We ran PET-OMAD-S (machine-learned potential) on ordered In$_{0.5}$GaAl$_{0.5}$O$_3$ (space group R3, no. 146) (ordering with R3 symmetry, 23% of pairs unlike) and found that its relative energy taking the R3 atomic ordering with 54% unlike-species pairs as zero is 2.850 meV per atom.